PdCu3Ca2Ge2P2 (#5), +1.6% biaxial strain in the (001) plane by BEEF-vdW => D(E) averaged from about 0.2 eV below to about 0.2 eV above EF 0.263 states/eV per atom
RhNiCo2W2 (#5), -1.6% biaxial strain in the (001) plane by GGA-PBEsol => D(E) averaged from about 0.2 eV below to about 0.2 eV above EF 1.044 states/eV per atom, strain-induced change in total energy 12.27 meV/atom, mean in-plane stress σ∥ (positive = tensile) -10.12 GPa
HfTiN2H2 (P4mm) by TASK => D(E) averaged from about 0.2 eV below to about 0.2 eV above EF 0.043 states/eV per atom
Al3Rh4W (#139) by WC => D(E) averaged from about 0.2 eV below to about 0.2 eV above EF 0.876 states/eV per atom
NiCo3Ta4 (#38) by HSE12s => D(E) averaged from about 0.2 eV below to about 0.2 eV above EF 0.597 states/eV per atom
MnPdCoFe3 (#156), at 20 GPa by GGA-PBEsol => D(E) averaged from about 0.2 eV below to about 0.2 eV above EF 1.274 states/eV per atom, degree of spin polarisation around EF 1.00 %, maximum local spin moment 2.240 μ_B
MgLa2CoO6 (R-3), -0.8% uniaxial strain along [0001] by PBEsol+SOC => D(E) averaged from about 0.2 eV below to about 0.2 eV above EF 0.556 states/eV per atom, maximum local spin moment 0.743 μ_B, max. abs. orbital moment on a single atom 0.070 μ_B
In3S4 (#65), on the lattice of Sc3S4 by GGA-PBEsol => D(E) averaged from about 0.2 eV below to about 0.2 eV above EF 0.128 states/eV per atom, VRH shear modulus G 48.43 GPa, isotropic Young's modulus in the Voigt–Reuss–Hill (VRH) scheme 126.7 GPa, Poisson's ratio νH in the Hill approximation 0.308, longitudinal wave velocity of the polycrystalline aggregate 5.465 km/s, transverse sound velocity vt of the polycrystalline aggregate 2.879 km/s
B4N2PAs (#8), on the lattice of B4N2PSb by TM => D(E) averaged from about 0.2 eV below to about 0.2 eV above EF 0.200 states/eV per atom
NbTi2Te4 (#12) by r2SCAN meta-GGA (remark: doubtful: the cells may be in different spin or electronic states, so their differences needn't come from the stated change) => D(E) averaged from about 0.2 eV below to about 0.2 eV above EF 0.616 states/eV per atom, degree of spin polarisation around EF 22.91 %, maximum local spin moment 0.859 μ_B
GePbC (#119) by HSE06 hybrid DFT => D(E) averaged from about 0.2 eV below to about 0.2 eV above EF 0.317 states/eV per atom
Bi2In (#191) by r2SCAN+D3(BJ) => D(E) averaged from about 0.2 eV below to about 0.2 eV above EF 0.490 states/eV per atom